First-principles data

A free-standing 2D crystal of CoBr₂ (+0.8% uniaxial strain along the shortest lattice vector) was studied in revPBE, where its EA equals 5.5 eV.